Simulation summary

- clean a-HfO2 surface, tricarbonyl(trimethylenemethane)ruthenium adsorbed on a full inhibitor layer of aniline (bound by aniline → C6H6N* + H*; 1.7 per nm²), less one molecule per cell,, 1.19 nm² periodic slab model: transition-state theory on r²SCAN+rVV10 (remark: not checked against measurements; one patch of a glass that a learned potential made; the reference layer relaxed to a lower form; with estimated vibrations) Arrhenius activation energy of molecular desorption (250 °C) 1.07 eV, log10 of the prefactor of molecular desorption in s⁻¹ (250 °C) 17.9, log10 of the rate constant of molecular desorption in s⁻¹ (150 °C) 5.1, log10 of the rate constant of molecular desorption in s⁻¹ (250 °C) 7.6, log10 of the rate constant of molecular desorption in s⁻¹ (350 °C) 9.2